crystal	case	functional	remark	initial-state chemical shift of the O 1s binding energy from its mean in the defect-free film [eV]	defect-induced initial-state shift in the O 1s binding energy of the same atom [eV]
amorphous InGaZnO4	O atom (bonded to 1 In and 2 Ga; 3.39 Å from the defect) at an O vacancy (charge 0; the missing O was bonded to 2 In and 1 Ga; nearest metals Ga at 1.7 Å, In at 1.9 Å, In at 2.7 Å, In at 3.5 Å and In at 3.6 Å)	r2SCAN meta-GGA	not checked against measurements; a learned potential made the glass; with the core hole its sign may differ	-0.26	-0.06